When MgCdSiSe4 (I-4) is calculated with DD-RSH-CAM with spin-orbit coupling, the calculated electronic band gap is 3.3 eV.

We ran r2SCAN on intermetallic Zr4Cu7Al4 (#215) and found that its calculated electronic band gap is 0.0 eV.

We ran r2SCAN+rVV10 on hexagonal AlYO3 and found that its calculated electronic band gap is 4.3 eV.

We ran r2SCAN on Rb2PtH6 (Fm-3m) and found that its calculated electronic band gap is 4.4 eV.

When ordered Mg0.8Hg0.2Cl2 (#166) is calculated with G0W0 with spin-orbit coupling, the calculated electronic band gap is 4.7 eV.

We ran HSE06 on the potassium lanthanum hafnium oxide KLaHfO4 (#129) and found that its calculated electronic band gap is 4.8 eV.

We ran GW (G0W0 from r2SCAN) on LiCsSO4 (#62) and found that its calculated electronic band gap is 8.9 eV.

When NbPSe (#71) is calculated with r2SCAN, the calculated electronic band gap is 0.0 eV.

When Cd5O2(OH)6 (R-3m) is calculated with r2SCAN+rVV10, the calculated electronic band gap is 1.0 eV.

We ran HSE06 on the scandium tungsten nitride ScWN3 (#148) and found that its calculated electronic band gap is 2.7 eV.

When intermetallic CaThIr (#216) is calculated with r2SCAN+rVV10, the calculated electronic band gap is 0.0 eV.

We ran r2SCAN on NbO-type WN and found that its calculated electronic band gap is 0.0 eV.